DFT-PBEsol gives HfNbNO3 in P2_1, No. 4 a lowest optical-branch frequency at the BZ center (negative for an imaginary mode) of 126.2 cm^-1, a mean electronic dielectric constant ε∞ of 7.139 and a directionally averaged long-wavelength refractive index of 2.672.